crystal  space group  functional  electron effective mass [m0]  experiment
K₂BaPbBi₂  Pmc2₁  r²SCAN+rVV10  0.47  -
InRhF₆  R3̄  r²SCAN  2.20  -
PdPtBr6  P-31m  r²SCAN+rVV10  5.20  -
SiC  P6₃mc  r²SCAN  0.42  SiC (phase not stated): electron mass = 0.6 m_e (mean value)
Na₆CuF₁₂  R3̄  r²SCAN  3.70  -
Cs2LiSrCl5  Cmc21  r²SCAN+rVV10  0.53  -
In₅Cl₉  R3̄c  r²SCAN+rVV10  0.60  -
Ca2B5O9Br  Pnn2  r²SCAN  0.65  -
Y₃BiO₇  P1̄  r²SCAN  0.87  -
FeZrI₆  P3̄1m  r²SCAN+U+rVV10  2.70  -
RbSrNbO₄  P2₁/m  r²SCAN  0.63  -
Mn₂AlO₄  Pnma  r²SCAN+U  1.50  -
ScInGeBr₆  P312  r²SCAN+rVV10  5.60  -
FrMnSe₂  C2/c  r²SCAN+rVV10  1.80  -
Ca2AlVO6  C2/m  r²SCAN  1.60  -
CsNaVCl6  C2  r²SCAN+U+rVV10  9.60  -